DFT results

We ran r²SCAN on r²SCAN+rVV10 geometries on reacted Sn(NMe2)4 (split into C7H21N3Sn (with CH3 from the slab, with no bond to the surface) and C2H6N (on Si)) on SiO₂(101) (α-cristobalite, 4.9 Si–CH₃ nm⁻²) (θ = 0.61 nm⁻²) (remark: other products may be lower) and found that its change in vacuum level on adsorption (after minus before) is -0.05 eV.